Calculated properties

* BaHf2O6Sr (space group Fm-3m, no. 225): HSE06 calculated band gap 5.17 eV